Formula	Symmetry	System	Method	Remark	Result
gaseous PtO3	-	name: platinum trioxide	binary-encounter-Bethe (BEB) theory on G0W0 levels//ωB97X-D3(BJ)	not checked against measurements	total electron-impact ionization cross section at 12 eV 0.0293 Å²; total electron-impact ionization cross section at 15 eV 0.655 Å²; total electron-impact ionization cross section at 20 eV 2.40 Å²; total electron-impact ionization cross section at 30 eV 5.30 Å²; total electron-impact ionization cross section at 50 eV 8.15 Å²; total electron-impact ionization cross section at 70 eV 9.11 Å²
theta-alumina	-	magnesium-for-aluminum substitution, charge +1, spin 1, on the Al site with 6 O at a mean 1.93 Å, about Cs symmetry, nucleus: Al with 6 O at 1.87 to 1.97 Å, 1.97 Å from the atom with the most spin, mean of 2 alike	r2SCAN on HSE06 geometries	-	quadrupole coupling eQVzz/h of ²⁷Al 3.51 MHz; net spin on the atom (in its Voronoi cell) -0.006 electrons
4H-silicon carbide	-	sulfur-for-carbon substitution adjacent to carbon on the silicon site, 4H polytype, charge +1, spin 1/2, on the hexagonal site of C and the quasi-cubic site of Si, about Cs symmetry, nucleus: S with 3 Si at 2.13 to 2.15 Å, part of the defect, 2.45 Å from the atom with the most spin	DFT-HSE06	the isotropic part lacks core polarization	isotropic ³³S hyperfine coupling a 45.6 MHz; axial ³³S hyperfine coupling b (A∥ = a + 2b) 1.76 MHz
amorphous phase of In-Ga-Zn-O with 2:1:3 cation stoichiometry	-	In atom (bonded to 5 O; to 6 O without the defect; 2.34 Å from the defect) at an O vacancy (charge 0; the missing O was bonded to 2 In, 1 Ga and 1 Zn; nearest metals In at 2.3 Å, In at 2.4 Å, Zn at 2.5 Å, Ga at 3.0 Å and Zn at 3.2 Å)	LAK on r2SCAN geometries	such values missed their lab check, which had only other elements; a learned potential made the glass	quadrupole coupling C_Q of ¹¹⁵In -250 MHz
amorphous Ga-Zn oxide (Ga:Zn = 1:1)	-	Ga atom (bonded to 4 O; 3.88 Å from the defect) at an O vacancy (charge +2; the missing O was bonded to 2 Ga and 1 Zn; nearest metals Zn at 2.5 Å, Ga at 2.9 Å, Ga at 2.9 Å, Zn at 2.9 Å and Ga at 3.1 Å)	DFT-r2SCAN	not checked against measurements; a learned potential made the glass; includes a lasting rearrangement of the glass; without the cell's charged background, about 0.2 eV higher per unit of positive charge; with the core hole its sign may differ	initial-state Ga 1s binding-energy shift (relative to its element's mean in the defect-free film) 0.26 eV; initial-state Ga 1s binding-energy shift (relative to the same atom without the defect) 0.21 eV
aluminum at a Σ7 (321)[-111] symmetrical tilt grain boundary in face-centered cubic iridium	-	replacing Ir, 1.21 solute atoms per nm²	r2SCAN + Landauer transport	this method missed its lab check on pure metals' clean boundaries; may not be converged	specific resistance added to the clean boundary's 0.023 fΩ m²; specific resistance 0.778 fΩ m²; mean electron reflection probability 60.9 %; Landauer conductance per area 0.7832 ×10¹⁵ S/m²
Si nitride Si-N bond cleavage by OH⁻ (Si(OH)3-NH2 cluster, aqueous phase)	-	2 additional explicit water molecules, 1 M etchant, associative mechanism	ωB97M-V/SMD//B3LYP-D4	this method missed its lab check; the change with temperature is unreliable; ωB97M-V's Si-N barriers are far below those from measured etch rates	Gibbs energy barrier at 80 °C (largest rise from the reactants or any minimum reached first) 49.0 kJ/mol; log10 of the Eyring rate per bond in s⁻¹ (80 °C, 1 mol/L of etchant) 5.6
NbC	Fm-3m	dissolved Ag, rich limits set by the pure elements or spontaneous vacancies, ignoring other compounds	DFT-r2SCAN	this method missed its lab check; this route is in doubt	equilibrium activation energy of diffusion by Nb vacancies, from its most stable site (Nb-rich) 6.55 eV; equilibrium activation energy of diffusion by C vacancies, from its most stable site (Nb-rich) 3.40 eV; equilibrium activation energy of diffusion by Nb vacancies, from its most stable site (C-rich) 6.49 eV; equilibrium activation energy of diffusion by C vacancies, from its most stable site (C-rich) 3.58 eV
HCO(ads) → CH(ads) + O(ads) on Si-terminated Mo5Si3(110)	-	-	harmonic transition-state theory on RPBE//rev-vdW-DF2	-	log10 of the forward rate constant in s⁻¹ (200 °C) 6.1; log10 of the forward rate constant in s⁻¹ (300 °C) 7.3; log10 of the forward rate constant in s⁻¹ (400 °C) 8.2; log10 of the backward rate constant in s⁻¹ (300 °C, per site at unit coverages) -5.1
adsorbed W monomer on compressively strained Cu(110) (3%, biaxial)	-	-	transition-state theory on r2SCAN+rVV10	not checked against measurements; the adatom is metastable, as it's lower once it enters or rearranges the surface; the adatom is partly embedded, or the surface buckles under it; the prefactor is assumed, and may be tenfold off; only a scale, as the barrier is under 3 kT	rate per path of exchange with a surface atom (400 °C) 5.7e+11 s⁻¹
aqueous cleavage of the Si-O bond of Si(CH3)2-O in the ring Si(CH3)2O(SiH2O)2 (a cluster model of a low-k organosilicate) by HF with H3O⁺	-	extra explicit H2O: 3, etchant: 1 mol/L, preassociated, pathway: direct, no adduct	LC-ωPBE-D3(BJ)/SMD//B3LYP-D4	this method missed its lab check	Gibbs energy barrier at 25 °C (largest rise from the reactants or any minimum reached first) 87.6 kJ/mol; log10 of the Eyring rate per bond in s⁻¹ (25 °C, 1 mol/L of preassociated etchant) -2.6
bare Co(0001)	-	ordered monolayer of the thiol C12H26S (R-SH → RS* + ½ H2, R = dodecyl), 5.44 molecules per nm², 2 per cell	optB88-vdW on rev-vdW-DF2 geometries	not checked against measurements; uncertain by about 0.2 μB	change in the ferromagnetic slab's spin moment on coating -0.4 μB per molecule
adsorbate-free Nb(110)	-	reaction WCl5 → WCl4* + Cl* (dissociative adsorption), 1.23 nm² supercell	transition-state theory on r2SCAN+rVV10	this method missed its lab check on barriers	log10 of the rate constant of crossing the barrier in s⁻¹ (from the adsorbed state, 100 °C) 11.5; log10 of the rate constant of crossing the barrier in s⁻¹ (from the adsorbed state, 200 °C) 11.7; log10 of the rate constant of crossing the barrier in s⁻¹ (from the adsorbed state, 300 °C) 11.9; log10 of the rate constant of crossing the barrier in s⁻¹ (from the adsorbed state, 400 °C) 12.0
a-InGaZnO4 with OH coverage of 6.9 nm⁻²	-	Al atom (in C2H6AlO; bonded to O and C, and to 2 O of the surface) of the adsorbed product of the step O-AlEt2* + H2O → O-AlEt(OH)* + C2H6 (earlier: AlEt3 monomer binds at O-H and loses Et as C2H6), 0.86 nm⁻² coverage	PBEsol ΔSCF on r2SCAN+rVV10 geometries	its lab check passed, but had no case like this; one small patch, and a learned potential made the glass; the surface is metastable, as it has a lower form; its calibration, in a metal, may not carry over; the product may have lower forms	core-level Al 2p3/2 binding energy (from the vacuum level of the adsorbate-free surface, calibrated to one measured line) 77.68 eV
AlIr	Pm-3m, cubic	vacancy-mediated rhodium diffusion, occupying the Al lattice site, associated with a missing Al atom	DFT-r2SCAN	not checked against measurements; the ideal crystal is unstable in this method; may not be converged with the cell's size	solute-vacancy binding energy (positive if they attract) -0.18 eV
pyridine adsorbed on bare Si(111), with adatoms and rest atoms (2×2)	-	coverage 0.65 per nm², intact	HSE06-D3//r2SCAN+rVV10	the same calculation in r2SCAN+rVV10 missed its lab check	adsorption energy (negative if bound) -1.66 eV
short-circuited TaN(111)/Hf0.5Zr0.5O2(001)/TaN(111) capacitor with a polar Pca2_1 film and Ta-terminated electrodes	-	8 cation planes thick, ordered alloy, rock-salt TaN strained to fit the film, abrupt single-domain model, polarization counted from cubic fluorite, with 1/2 H added for each outermost cation at its top interface	PBEsol on r2SCAN+rVV10 geometries	not checked against measurements; an electrode reconstructed	difference between the polarities in the two interfaces' mean electron barrier (polarized up minus down) -0.31 eV; energy difference between the polarities (polarized up minus down) -0.19 J/m²
polar orthorhombic (Pca21) Hf0.25Zr0.75O2 with Mg on 6.25% of the cation sites and compensating vacancies on 3.12% of the O sites	-	stress-free, one quasi-random Zr23Hf7Mg2O62 cell, uniform polarization reversal with oxygen crossing the cation planes, through Pbcm	DFT (LDA)	the same calculation in r2SCAN+rVV10 missed its lab check; real films switch at far lower fields	intrinsic coercive field from the path's steepest slope (forward) 19.9 MV/cm; intrinsic coercive field from the path's steepest slope (backward) 14.2 MV/cm
Si vacancy close to the interface between an amorphous SiO2 layer and the amorphous InGaZnO4 beneath it	-	in the amorphous SiO2, 1.8 Å away from interface 1	DFT-r2SCAN	one site in one model; a metastable level in HSE06; includes a wider rearrangement of the stack; an unsure charge correction; the same calculation in HSE06 missed its lab check	transition level above valence band of amorphous InGaZnO4 (-1/-2) 0.85 eV
H2* on Al-terminated Al3Ta(110) precovered with 17.2 Al*/nm²	-	supercell area of 1.4 nm²	optB88-vdW//rev-vdW-DF2	the same calculation in rev-vdW-DF2 missed its lab check on clean surfaces; a stray imaginary mode, so a lower structure may lie near	adsorption energy (negative if bound) -0.06 eV; change in adsorption energy from the clean surface (positive if weaker) 0.01 eV
aluminum nitride	-	yttrium-for-aluminum substitution adjacent to a boron-for-aluminum substitution, charge -1, spin 1/2, about Cs symmetry, nucleus: N with 1 B at 1.52 Å, 2 Al at 1.86 Å and 1 Y at 2.17 Å, 1.52 Å from the atom with the most spin	PBEsol on HSE06 geometries	-	isotropic ¹⁴N hyperfine coupling a 2.31 MHz; axial ¹⁴N hyperfine coupling b (A∥ = a + 2b) 2.21 MHz; net spin on the atom (in its Voronoi cell) 0.049 electrons
monoclinic ZrO2	P21/c	Cl on O's site next to interstitial O, charge -2, spin 1/2, on the O site with 3 Zr at a mean 2.09 Å, about C1 symmetry, nucleus: O with 3 Zr at 2.10 to 2.19 Å and 1 O at 2.37 Å, part of the defect, 3.4 Å from the atom with the most spin	DD-PBE0 on HSE06 geometries	-	isotropic ¹⁷O hyperfine coupling a -3.23 MHz; axial ¹⁷O hyperfine coupling b (A∥ = a + 2b) -0.87 MHz; quadrupole coupling eQVzz/h of ¹⁷O -1.74 MHz; net spin on the atom (in its Voronoi cell) 0.009 electrons
amorphous Ga-Zn-O with Ga:Zn = 2:1	-	O atom (bonded to 2 Ga and 1 Zn; 2.95 Å from the defect) at interstitial H (charge -1; as H on metal; nearest metals Ga at 1.5 Å, Ga at 2.6 Å, Ga at 2.8 Å, Ga at 3.1 Å and Zn at 3.1 Å)	HSE06 on r2SCAN geometries	such values missed their lab check; a learned potential made the glass; usually not the lowest form at this charge; includes a lasting rearrangement of the glass	quadrupole coupling C_Q of ¹⁷O 5.75 MHz
gaseous Cr(acac)2	-	name: bis(acetylacetonato)chromium	G0W0@ωB97X-D3(BJ)//ωB97X-D3(BJ)	not checked against measurements	binding energy of occupied level 7 (counted from the highest, with levels of like energy grouped) 9.7 eV; binding energy of occupied level 8 (counted from the highest, with levels of like energy grouped) 10.1 eV; binding energy of occupied level 9 (counted from the highest, with levels of like energy grouped) 10.7 eV; binding energy of occupied level 10 (counted from the highest, with levels of like energy grouped) 11.2 eV; binding energy of occupied level 11 (counted from the highest, with levels of like energy grouped) 11.6 eV; binding energy of occupied level 12 (counted from the highest, with levels of like energy grouped) 12.2 eV